DFT results

[RPBE//r2SCAN+rVV10] hydroxylated (101) face of α-cristobalite (SiO2) bearing 4.9 Q³ silanols per nm², etch step (*O)GeF3 + H2O(g) → *OH + GeF3(OH)(g) (H2O breaking the last Ge-O back bond; once the site has reacted with 2 HF; Ge in place of the reacting Si atom; the site also has a dative bond to *OH), simulation box with 1.63 nm² in-plane area (remark: not checked against measurements): adsorption energy ΔE_ads of the unreacted species (more negative = more strongly bound) = -0.18 eV, ΔE (separated reactants → separated products) = -0.60 eV, E(separated products) − E(separated reactants) at the best site found = -0.64 eV, E(adsorbed products) − E(separated reactants) = -0.70 eV, desorption energy E_des of the volatile product = 0.10 eV
[HSE06-D3(BJ)//r2SCAN+rVV10] Si(100)-(2×1), with one F on each dimer atom, etch step F2(g) → F (on a further Si and a further Si) + F (on the site's neighbour Si), with the surface's Si-Si parted (the first reaction of F2 near the Si-Si dimer bond of (*O)2(*SiF)SiF; O inserted in two of its back bonds), 1.18 nm² cell (remark: not checked against measurements): adsorption energy ΔE_ads of the unreacted species (more negative = more strongly bound) = -0.04 eV, E_rxn (product minus isolated reactants) = -6.33 eV